HSE06 predicts that V replacing S in isolated single-layer 2H-WS₂ (remark: may be a broken-symmetry spin state; such sites, shapes and spins missed their lab check) has a net spin moment (charge 0) of 1 μB.
PBE0-D3(BJ) on r2SCAN+rVV10 geometries gives the reaction Si-CH3 + NH3 → Si-NH2 + CH4 of one molecule with one Si-CH3 bond in amorphous organosilicate dielectric (SiCOH) containing one -CH3 group per silicon atom (simulated as Si₂₂C₂₂O₃₃H₆₆) (single typical site: bond length 1.85 Å, Si under attack with 3 O and 1 C neighbors, departing C with 3 H and 1 Si neighbors and angles to the bond of 110°, 111° and 112°) (remark: barely checked against measurements; the glass is a bond-switching model; probably about 0.2 eV too low, to judge by coupled cluster on molecules) a transition-state energy (relative to the free gas and the empty glass) of 2.38 eV and an activation barrier (from the molecule's lowest state beside the bond) of 2.24 eV.
BEEF-vdW on rescaled rev-vdW-DF2 geometries gives Ga in place of one Nb atom 4.6 Å below the Nb(110) surface (remark: the same calculation in rev-vdW-DF2 missed its lab check on pure metals) a substitution energy (Ga taken from gaseous GaH3 minus 3/2 H2, Nb returned to solid Nb) of -2.02 eV.
LDA gives SnS-structured monolayer SnSe (at +4% strain along the zigzag axis with the other axis held, in a form with no polar shift, on the polar form's lattice) (remark: not checked against measurements; the polar form is unstable) an energy relative to the polar form of 1.04 meV per 4-atom cell.
r2SCAN on PBEsol geometries predicts that a random distribution of P on the Co sublattice of hexagonal Co (space group #194) (3.1 defects per 100 lattice sites, initialized ferromagnetically) (remark: this functional tends to overestimate metals' moments) has a density of states at the Fermi level of 0.75 states/(eV atom).
HSE06 on r2SCAN geometries gives an O atom (of a hydroxyl; neighbours Ga at 1.92 Å (which has 4 O), In at 2.15 Å (5 O); H at 0.973 Å; 0.97 Å from the defect) at interstitial H (charge +1; as a hydroxyl; nearest metals Ga at 2.6 Å, In at 2.8 Å, Ga at 2.9 Å, Zn at 3.0 Å and Zn at 3.4 Å) in amorphous InGaZnO4 of low density (4.75 g/cm³) (remark: such values missed their lab check; a learned potential made the glass) a quadrupole coupling C_Q of ¹⁷O of -6.56 MHz and a field-gradient asymmetry η of 0.62.
transition-state theory on ωB97M-V//r2SCAN+rVV10 predicts that SiCl4 adsorbed on a-Al₂O₃ with a surface OH coverage of 7.2 per nm² (simulation cell cross-section 1.11 nm²) (remark: not checked against measurements; includes a surface proton's move; one patch of a glass that a learned potential made; the slab has a lower form) has a Arrhenius activation energy of molecular desorption (250 °C) of 0.84 eV, a log10 of the rate constant of molecular desorption in s⁻¹ (150 °C) of 6.9, a log10 of the rate constant of molecular desorption in s⁻¹ (250 °C) of 8.9, a log10 of the rate constant of molecular desorption in s⁻¹ (350 °C) of 10.1 and a log10 of the rate constant of molecular desorption in s⁻¹ (450 °C) of 11.1.
transition-state theory on rev-vdW-DF2 on r2SCAN+rVV10 geometries gives a single Xe atom on freestanding graphene with a pore formed by removing one C₆ ring and replacing the 6 edge atoms with O (remark: not checked against measurements; rough, by a factor of ten or more; no tunnelling) a log10 of the rate of crossing the barrier through the sheet in s⁻¹ (per opening, from the gas at 1 bar, 25 °C) of -19.8 and a log10 of the rate of crossing the barrier through the sheet in s⁻¹ (per opening, from the gas at 1 bar, 400 °C) of -5.6.
LAK on r2SCAN geometries predicts that an O atom (bonded to 2 Ga and 1 Zn; 3.26 Å from the defect) (the lower in coupling of 2 such) at an O vacancy (charge +2; the missing O was bonded to 3 Ga; nearest metals Ga at 2.4 Å, Ga at 2.5 Å, Ga at 2.6 Å, Ga at 2.8 Å and Zn at 3.0 Å) in amorphous Ga-Zn-O with Ga:Zn = 2:1 (remark: such values missed their lab check; a learned potential made the glass; includes a lasting rearrangement of the glass) has a quadrupole coupling C_Q of ¹⁷O of 3.03 MHz.
HSE06-D3(BJ)//r2SCAN+rVV10 gives the reaction N-H* + Ru(EtCp)2 → N-Ru(EtCp)* + EtCpH (Ru(EtCp)2 = bis(ethylcyclopentadienyl)ruthenium) at a full inhibitor layer of acetic acid (bound by AcOH + NH2* → C2H3O2* + NH3; 4.3 per nm²) on a-Si₃N₄ with 4.3 NH₂/nm² and 4.3 NH/nm² (simulation cell cross-section 1.16 nm²) (remark: not checked against measurements; its edge-sharing tetrahedra may be unusually reactive; one patch of a glass that a learned potential made; the slab has a lower form) a reaction energy (from the separated reactants to the adsorbed products) of 1.67 eV and a reaction energy (from the separated reactants to the separated products) of 2.25 eV.
transition-state theory on HSE06-D3(BJ)//r2SCAN+rVV10 gives the reaction O-H* + O-HfBr3* → (O)2HfBr2* + HBr (later ligand exchange; following O-H* + HfBr4 → O-HfBr3* + HBr; the grafted Hf is bonded to one O and one OH of the surface) on OH-terminated amorphous SiO₂ (4.1 OH/nm²) (periodic surface cell, 1.45 nm²) (remark: r2SCAN+rVV10 missed its lab check on barriers; one patch of a glass that a learned potential made; the products lie above the transition state) a log10 of the rate constant of crossing the barrier in s⁻¹ (100 °C) of 6.1, a log10 of the rate constant of crossing the barrier in s⁻¹ (200 °C) of 7.6, a log10 of the rate constant of crossing the barrier in s⁻¹ (300 °C) of 8.6 and a log10 of the rate constant of crossing the barrier in s⁻¹ (400 °C) of 9.3.
ωB97M-V/C-PCM//B3LYP-D4 gives HCl attack on an YCl₂(H₂O)-OY(OH)₂(H₂O) cluster representing Y₂O₃ with Y–O bond rupture in aqueous medium (microsolvated by 3 additional H2O, c(preassociated etchant) = 1 mol/L, entering ligand first adds to the metal center) (remark: this method missed its lab check; the change with temperature is unreliable; the metal has fewer neighbors than in many solids, so may react far more easily than its film; the metal may hold too few waters; ωB97M-V's barriers on metals are below measured ones; forms with a further bridge, which can be much lower, were left out) a log10 of the Eyring rate per bond in s⁻¹ (80 °C, 1 mol/L of preassociated etchant) of -3.6.
PBEsol predicts that randomly located carbon interstitial defects (C_i) in cubic Mo (space group #229) (N_defects/N_sites = 6.0/100) has a density of states at the Fermi level of 0.67 states/(eV atom).
TASK on r2SCAN+rVV10 geometries gives Nb-substituted 2H-WS₂ (P63/mmc, 3.12% of W replaced, N_Nb = 5.7×10²⁰ cm⁻³) (layered bulk, neutral dopants in a periodic supercell, undoped r2SCAN+rVV10 lattice parameters, without SOC) (remark: the same calculation in HSE06 missed its lab check) a calculated change in the band gap on doping (between the host-like band edges) of -0.045 eV.
ωB97X-D3(BJ) gives gaseous Mg(EtCp)⁻ (singlet, anion of: (ethylcyclopentadienyl)magnesium) a zero-point energy of 3.778 eV.
PBEsol predicts that a Hᵢ center in monoclinic ZrHfO₄ (space group #7) (ordered alloy, at the energy minimum of the migration path) (remark: a rival form or path lies close; not checked against measurements) has a lowest principal value of the elastic dipole (positive if it expands the crystal) (charge +1, Fermi level at the valence band top) of -2.1 eV, a middle principal value of the elastic dipole (positive if it expands the crystal) (charge +1, Fermi level at the valence band top) of 2.7 eV and a highest principal value of the elastic dipole (positive if it expands the crystal) (charge +1, Fermi level at the valence band top) of 5.0 eV.